Compound & Case & Theory & N_gauche in the tails [per cell] & Average number of bonds to the surface [per molecule] & Average C(molecule)–Si(surface) bond distance [Å] \\
\hline
(111) face of Si with one Si–H bond per top-layer atom & ordered monolayer of the alkene C12H7F17 (Si-H* + R-CH=CH2 → Si-CH2CH2R*, R = 1H,1H,2H,2H-perfluorodecyl), 3.13 molecules per nm², 2 per cell & rev-vdW-DF2 & 0 & 1 & 1.92 \\